Calculated properties

| formula | symmetry | theory | calculated E_gap [eV] |
|---|---|---|---|
| ZrCl2 | Fmm2, no. 42 | rVV10 | 0.77 |
| Nb3WSi2C6 | P3m1, no. 156 | DFT (LDA) | 0.00 |
| Ti2NiCd5 | I4/mmm | DFT-HSE06 | 0.00 |
| BaCaMg4As4 | Cmme, no. 67 | DFT-r2SCAN | 0.87 |